| crystal | symmetry | system | theory | remark | lowest stable charge state q [e] |
|---|---|---|---|---|---|
| cubic SrTiO3 | Pm-3m | Co substituting for Sr | DD-RSH-CAM | this method missed its lab check | -1 |